Computed values

* ordered In₀.₅Al₀.₅N (P3m1), (112̄0)-oriented surface, 6.6 Å slab: PET-OMAD-S (machine-learned potential) surface energy γ 1.5 J m-2
* quartz (SiO₂) (P3₁21), (0001)-oriented surface, 7.4 Å slab: PBEsol+D3(BJ) (remark: doubtful: it includes the strain energy of another functional's geometry) surface energy γ 2.4 J m-2 [experimental value: SiO2 (quartz, P3121): mean surface energy = 0.78 J/m² (powder)]
* zinc-blende CdTe (F-43m), (110) surface, 7.0 Å film: DFT-PBE surface energy γ 0.2 J m-2
* Ba-Lu-Zr compound BaLu₂Zr (P6̄m2), (112̄0)-oriented surface, 6.9 Å slab: DFT-PBE (remark: doubtful: it includes the strain energy of another functional's geometry) surface energy γ 0.8 J m-2
* potassium thallium chloride (KTlCl₂) (P3̄m1), (101̄0)-oriented surface, 3.7 Å slab: DFT-PBEsol surface energy γ 0.2 J m-2
* scandium indium aluminum nitride (Sc₂In₂AlN₅) (C2/m), (100)-oriented surface, 9.1 Å slab: DFT (r2SCAN) surface energy γ 2.8 J m-2
* lithium scandium oxide (LiScO₂) (P4₁2₁2), (001)-oriented surface, 8.2 Å slab: DFT (r2SCAN) surface energy γ 1.4 J m-2
* C14 Laves phase CaLi₂ (P6₃/mmc), (101̄0)-oriented surface, 5.3 Å slab: PET-MAD-S 1.6 (machine-learned potential) surface energy γ 0.5 J m-2
* theta-Al₂O₃, (100)-oriented surface, 5.8 Å slab: DFT (r2SCAN) surface energy γ 0.8 J m-2 [experimental value: Al2O3 (phase not stated): mean surface energy = 0.905 J/m² (polycrystal)]
* lithium bismuth oxide (LiBiO₃) (R3̄c), (112̄0)-oriented surface, 8.2 Å slab: DFT (r2SCAN) (remark: doubtful: it includes the strain energy of another functional's geometry) surface energy γ 1.3 J m-2
* Ta-W-Mo compound Ta₂W₂Mo (I4mm), (110)-oriented surface, 4.6 Å slab: PET-MAD-S 1.6 (machine-learned potential) surface energy γ 3.1 J m-2
* Au-Ag-Sn compound AuAgSn₂ (P3̄m1), (101̄0)-oriented surface, 3.7 Å slab: PET-MAD-S 1.6 (machine-learned potential) surface energy γ 0.6 J m-2